1. elementary step CCHC(O)CHC* + * → CCHCO* + CHC* on Ru(0001): harmonic transition-state theory on RPBE//rev-vdW-DF2 lg(k_fwd/s⁻¹) at 200 °C 1.7, lg(k_fwd/s⁻¹) at 300 °C 3.8, lg(k_fwd/s⁻¹) at 400 °C 5.2, base-10 logarithm of the per-site reverse rate constant in s⁻¹ at 300 °C and unit coverages 3.6
2. amorphous HfO2 with 6.7 OH per nm², surface O atom (bonded to Hf, and to Hf of the adsorbate; level with the adsorbate-free surface's top heavy atom) beside the adsorbed product of the step O-HfCl3* + H2O → O-HfCl2(OH)* + HCl (earlier: HfCl4 binds at O-H and loses Cl as HCl), coverage 0.84 per nm²: r2SCAN+rVV10 (remark: one small patch, and a learned potential made the glass; the product may have lower forms) oxygen–hafnium bond length 2.04 Å, r(O_surf–Hf_ads) 1.87 Å
3. Ta 3-atom cluster on dimerized Si(100)-(2×1) carrying a single H on every dimer atom, best structure found, including reacted configurations: DFT-PBEsol (remark: the same calculation in r2SCAN+rVV10 missed its lab check; it reacts with the surface, and a lower structure may well be missing) average adatom–adatom binding energy per atom of the cluster, isolated-adatom reference (positive = attractive) 1.39 eV, formation energy per metal atom (reference: bulk metal) 1.63 eV, Eb = (E_slab + n E_atom − E_cluster/slab)/n 7.30 eV
4. Al(CH₃)₃ on the (111) surface of molybdenum: RPBE//rev-vdW-DF2 (remark: the same calculation in rev-vdW-DF2 missed its lab check on binding energies; some starts fell apart, so it may be short-lived) ΔG of adsorption at 200 °C and a pressure of 10 Pa, harmonic adsorbate model -0.40 eV, ΔG of adsorption at 300 °C and a pressure of 10 Pa, harmonic adsorbate model -0.09 eV, ΔG of adsorption at 400 °C and a pressure of 10 Pa, harmonic adsorbate model 0.21 eV
5. amorphous SiO₂ with 4.1 OH/nm², MoO2Br2 adsorbed on a full inhibitor layer of acetic acid (bound by AcOH + OH* → C2H3O2* + H2O; 3.4 per nm²), less one molecule per cell,, lateral cell area: 1.45 nm²: r2SCAN+rVV10 (remark: one patch of a glass that a learned potential made; the slab has a lower form) minimum interatomic distance between Mo of the adsorbed molecule and O of the substrate surface 2.45 Å, height of the precursor's Mo relative to the undisturbed layer's topmost non-H atom -1.3 Å, total Bader charge of the adsorbed molecule -0.01 e
6. InGaZnO₄ in a low-density amorphous state at 5.53 g/cm³, O atom (bonded to 1 In, 1 Ga and 1 Zn at 1.83 to 2.06 Å), sample 7, generated by quenching, no defect introduced: LAK on r2SCAN geometries (remark: such values missed their lab check; a learned potential made the glass) ¹⁷O quadrupole coupling C_Q (eQV_zz/h) 4.22 MHz
7. Mo at the Σ3 (111)[1-10] symmetric tilt grain boundary (coherent twin) in fcc Cu, substituting for Cu, 1.51 solute atoms per nm²: r2SCAN + Landauer transport (remark: this method missed its lab check on pure metals' clean boundaries; the solute hardly binds there; the solute's site lies off the boundary plane; may not be converged) segregation-induced change in GB specific resistance 0.486 fΩ m², area-specific resistance 0.511 fΩ m², ⟨R⟩, average electron reflection probability 36.3 %, area-normalized Landauer conductance 0.7097 ×10¹⁵ S/m²
8. the aqueous cleavage of the Ga-As bond of Ga(OH)2(H2O)-AsH2 (a cluster model of GaAs) by OH⁻, 1 further explicit water, etchant at 1 mol/L, hydrolysis: ωB97M-V/SMD//B3LYP-D4 (remark: this method missed its lab check; includes the metal's uptake of water; the metal may hold too few waters; with so few waters the separated reactants lie too high, so the etchant seems too reactive) complexation free energy at 25 °C (reactant complex minus separated reactants) -67.5 kJ/mol, relative Gibbs free energy of TS1 (Ga-O bond making, Ga-As bond breaking, 25 °C, separated reactants = 0) 21.7 kJ/mol, Gibbs energy of the intermediate relative to the separated reactants (with the bond broken and no new group other than water on the metal, 25 °C) 7.2 kJ/mol, G(product complex) − G(separated reactants) at 25 °C -68.8 kJ/mol
9. second intermediate in the aqueous cleavage of the Ge-N bond of Ge(OH)3-NHGeH3 (a cluster model of germanium oxynitride) by F⁻, 3 further explicit waters, etchant at 1 mol/L, associative path; at this point: adduct: B3LYP-D4/C-PCM Ge-N bond distance (bond to the leaving group) 2.016 Å, Ge–F distance to the incoming group 1.876 Å, new bond–leaving group bond angle 175 degrees
10. clean NiAl(110) surface, surface Al atom (bonded to 6 Ni and 2 Al, and to Cl of the adsorbate; 0.2 Å above the adsorbate-free surface's top heavy atom; one of 2 alike) beside intact adsorbed MoO2Cl2, adsorbate coverage of 1.08 per nm²: PBEsol ΔSCF on r2SCAN+rVV10 geometries (remark: its lab check passed, but had no case like this; its calibration, in a metal, may not carry over) aluminum 2p3/2 electron binding energy below the Fermi level after calibration against a single experimental peak 72.89 eV
11. HgS₂Ta [R3̄m], cell and coordinates from the r²SCAN meta-GGA: r2SCAN + Boltzmann transport with a constant relaxation time (remark: this method missed its lab check on Hall coefficients for a constant mean free path; without dispersion, so weakly bound layers or chains may lie too far apart; the lattice has imaginary phonons at 295 K in one or more functionals; so anisotropic that a polycrystal's value can lie far from the mean) weak-field ordinary Hall coefficient at 295 K with the magnetic field along the a axis -1.41 ×10⁻¹⁰ m³/C, ordinary part of the weak-field Hall coefficient at 295 K for H//c (RH < 0 if electron-like) -2.83 ×10⁻¹⁰ m³/C, direction-averaged ordinary low-field Hall coefficient RH at 295 K (negative for electrons) -1.88 ×10⁻¹⁰ m³/C
12. aqueous [Ti(C₇H₅O₂)(OH)₃(H₂O)₂] complex, distorted octahedral, singlet, ligand bound by 1 carboxyl O; ligand, in any protonation state: benzoate: ωB97M-V/SMD//B3LYP-D4 with no outer waters IAO net charge q(Ti) 1.48 e, intrinsic atomic orbital charge on the benzoate ligand -0.57 e, mean q_IAO per OH ligand -0.37 e, average H2O ligand charge (IAO) 0.11 e, highest IAO charge on any H atom 0.429 e